Simulation summary

1. hexagonal AlTi₂B₂ (P6̄m2): PBEsol thermal pressure coefficient at room temperature (PBEsol) 3.10 MPa/K
2. ThS2 (Fm-3m): PBEsol thermal pressure coefficient at room temperature (PBEsol) 2.61 MPa/K
3. tetragonal BiBa₂KO (P4/mmm): PBEsol thermal pressure coefficient at room temperature (PBEsol) 2.85 MPa/K, adiabatic compression heating coefficient at room temperature calculated with PBEsol 16.9 K/GPa
4. tetragonal PdP₂ (I4̄2d): PBEsol thermal pressure coefficient at room temperature (PBEsol) 2.07 MPa/K